trigonal Cu2InAlO4 [No. 164] | DFT-PBEsol | bulk elastic modulus 151 GPa
cubic RhCo3 [No. 221] | PET-OMat-S (machine-learned potential) | bulk elastic modulus 119 GPa
YSc2InN4 [R3m] | PET-MAD-S 1.6+D3(BJ) (machine-learned potential) | bulk elastic modulus 182 GPa
rhombohedral MgSnN2 [No. 160] | MACE-MPA-0 (machine-learned potential) | bulk elastic modulus 129 GPa